{"formula": "Hf₃CeO₈", "sg": "P1̄", "xc": "r2SCAN", "ρ [g/cc]": 9.10, "decomposition energy ΔE_d (compound minus competing phases) [meV per atom]": 62, "cohesive energy per atom [eV/atom]": 7.53}
{"formula": "NaSi₂N₃", "sg": "Cmc2₁", "xc": "r2SCAN", "ρ [g/cc]": 3.18, "decomposition energy ΔE_d (compound minus competing phases) [meV per atom]": -132, "cohesive energy per atom [eV/atom]": 5.35}
{"formula": "GaBe₂LiTe₄", "sg": "I4̄2m", "xc": "r2SCAN", "ρ [g/cc]": 4.87, "decomposition energy ΔE_d (compound minus competing phases) [meV per atom]": 34, "cohesive energy per atom [eV/atom]": 3.21}
{"formula": "Ga₂Mo₂C", "sg": "P6₃/mmc", "xc": "r2SCAN", "ρ [g/cc]": 7.89, "decomposition energy ΔE_d (compound minus competing phases) [meV per atom]": 22, "cohesive energy per atom [eV/atom]": 5.06, "density of states at the Fermi level [per eV per atom]": 0.35}
{"formula": "BeY₂O₄", "sg": "Pnma", "xc": "r2SCAN", "ρ [g/cc]": 4.58, "decomposition energy ΔE_d (compound minus competing phases) [meV per atom]": 29, "cohesive energy per atom [eV/atom]": 6.93}
{"formula": "SrAg3", "sg": "Pnma", "xc": "r2SCAN", "ρ [g/cc]": 7.25, "decomposition energy ΔE_d (compound minus competing phases) [meV per atom]": 30, "cohesive energy per atom [eV/atom]": 2.80, "density of states at the Fermi level [per eV per atom]": 0.32}
{"formula": "monoclinic lanthanum oxyorthosilicate", "xc": "r2SCAN", "ρ [g/cc]": 5.46, "decomposition energy ΔE_d (compound minus competing phases) [meV per atom]": -35, "cohesive energy per atom [eV/atom]": 6.95}
{"formula": "La5Pt6", "sg": "Cmmm", "xc": "r2SCAN", "ρ [g/cc]": 11.37, "decomposition energy ΔE_d (compound minus competing phases) [meV per atom]": 14, "cohesive energy per atom [eV/atom]": 6.12, "density of states at the Fermi level [per eV per atom]": 0.66}
{"formula": "Cd₂SrO₃", "sg": "Immm", "xc": "r2SCAN", "ρ [g/cc]": 6.68, "decomposition energy ΔE_d (compound minus competing phases) [meV per atom]": 79, "cohesive energy per atom [eV/atom]": 3.83}
{"formula": "Mg2Sn2AsP3", "sg": "C2", "xc": "r2SCAN+rVV10", "ρ [g/cc]": 3.71, "decomposition energy ΔE_d (compound minus competing phases) [meV per atom]": 2, "cohesive energy per atom [eV/atom]": 3.44}
{"formula": "SnZnLi₂Se₄", "sg": "I4̄", "xc": "r2SCAN+rVV10", "ρ [g/cc]": 4.38, "decomposition energy ΔE_d (compound minus competing phases) [meV per atom]": -17, "cohesive energy per atom [eV/atom]": 3.34, "measured": "SnZnLi2Se4 (monoclinic, Pc): density = 4.362 g/cm³ (calculated from X-ray cell)"}
{"formula": "layered perovskite MoSr₂O₄", "xc": "r2SCAN", "ρ [g/cc]": 5.61, "decomposition energy ΔE_d (compound minus competing phases) [meV per atom]": -7, "cohesive energy per atom [eV/atom]": 5.69, "density of states at the Fermi level [per eV per atom]": 0.14}
{"formula": "ditungsten boride", "sg": "I4/m", "xc": "PBEsol", "ρ [g/cc]": 17.26, "decomposition energy ΔE_d (compound minus competing phases) [meV per atom]": -14, "density of states at the Fermi level [per eV per atom]": 0.59, "measured": "W2B (I4/mcm): density = 17.09 g/cm³"}
{"formula": "NiMnSb2O6", "sg": "C2/c", "xc": "r2SCAN+U", "ρ [g/cc]": 6.34, "decomposition energy ΔE_d (compound minus competing phases) [meV per atom]": 198}
{"formula": "CuCo₂P₂O₈", "sg": "P2₁/c", "xc": "r2SCAN+U", "ρ [g/cc]": 3.85, "decomposition energy ΔE_d (compound minus competing phases) [meV per atom]": 28}
{"formula": "Hg3In4S", "sg": "R-3m", "xc": "r2SCAN+rVV10", "ρ [g/cc]": 9.27, "decomposition energy ΔE_d (compound minus competing phases) [meV per atom]": 11, "cohesive energy per atom [eV/atom]": 2.17, "density of states at the Fermi level [per eV per atom]": 0.26}